DFT results

When Li7Au2 [P-31m] is calculated with GGA-PBEsol (remark: without LO-TO splitting), the top zone-centre optical mode is 403 cm⁻¹.
We ran SevenNet-0 (machine-learned potential) on Mg2CdZn2S5 [#119] (remark: without LO-TO splitting) and found that its top zone-centre optical mode is 354 cm⁻¹.
We ran r²SCAN on UReB3 [#194] (under uniaxial strain of +2.4% in the [11-20] direction) (remark: without LO-TO splitting) and found that its top zone-centre optical mode is 934 cm⁻¹.
We ran GGA-PBEsol on Sr2Ti2SnO8 [#12] (remark: without LO-TO splitting) and found that its top zone-centre optical mode is 665 cm⁻¹.
When LiTiIrSi [#216] is calculated with GGA-PBEsol (remark: without LO-TO splitting), the top zone-centre optical mode is 464 cm⁻¹.
We ran GGA-PBEsol on TaNbInSi [#164] (remark: without LO-TO splitting) and found that its top zone-centre optical mode is 447 cm⁻¹.
We ran PET-MAD-S 1.6 (machine-learned potential) on In3GaAl2Sb5P [#8] (remark: without LO-TO splitting) and found that its top zone-centre optical mode is 391 cm⁻¹.
When Zr3Ru2Pt [#123] is calculated with MACE-MPA-0 (machine-learned potential) (remark: without LO-TO splitting), the top zone-centre optical mode is 205 cm⁻¹.
When barium copper sulfur fluoride (BaCuSF) [#129] is calculated with GGA-PBEsol (remark: without LO-TO splitting), the top zone-centre optical mode is 298 cm⁻¹.
We ran PET-OMat-S (machine-learned potential) on Co2IrPd [#11] (remark: without LO-TO splitting) and found that its top zone-centre optical mode is 246 cm⁻¹.
When PbSnZn2S4 [R3m] is calculated with SevenNet-l3i5 (machine-learned potential) (remark: doubtful: it relaxed to a cell whose proportions differ from the given one's by over 8%; without LO-TO splitting), the top zone-centre optical mode is 283 cm⁻¹.
When Mg3HgZn3S7 [#160] is calculated with PET-OMat-S (machine-learned potential) (remark: without LO-TO splitting), the top zone-centre optical mode is 382 cm⁻¹.
We ran GGA-PBEsol on RaAgSH [P4/nmm] (remark: without LO-TO splitting) and found that its top zone-centre optical mode is 859 cm⁻¹.
When As2O2Te [#139] is calculated with SevenNet-0 (machine-learned potential) (remark: doubtful: it relaxed to a cell whose proportions differ from the given one's by over 8%; without LO-TO splitting), the top zone-centre optical mode is 347 cm⁻¹.
When LuRhH6 [R-3m] is calculated with GGA-PBEsol (remark: without LO-TO splitting), the top zone-centre optical mode is 2018 cm⁻¹.
When C6H14O5 [#5] (at p = 4.5 GPa) is calculated with r²SCAN+D3(BJ) (remark: without LO-TO splitting), the top zone-centre optical mode is 3307 cm⁻¹.